DFT-PBEsol run on rhodium vacancy on the (111) face of fcc rhodium, bulk-truncated surface, enlarged supercell with 150 sites (remark: not checked against measurements) finished: E_form vs. bulk = 1.48 eV
r2SCAN+rVV10//rev-vdW-DF2 run on atomic H adsorbed on Mo(110) precovered with 1.7 PhEt per nm², 1.75 nm² cell, PhEt: ethylbenzene (remark: the same calculation in rev-vdW-DF2 missed its lab check on clean surfaces; the search may have missed a lower arrangement of the layer) finished: ΔE_form, H2(g) reference = -0.81 eV
r2SCAN+rVV10//rev-vdW-DF2 run on NH2NH adsorbed on the Ru (0001) facet (remark: the same calculation in rev-vdW-DF2 missed its lab check) finished: formation energy relative to NH3(g) and H2(g) = 0.05 eV
DFT (r2SCAN) run on interstitial molecular N2 in amorphous InGaZnO4 quenched at 270 K/ps, void-adjacent site where it sits as molecular N2 in charge state 0, one N bonded to Zn at 2.41 Å and the other to no metal, EF at the CBM, relative to N2 gas (remark: a learned potential made the glass; not checked against measurements; without dispersion; one site in one model; includes a lasting rearrangement of the glass) finished: defect formation energy, q = 0 = 1.12 eV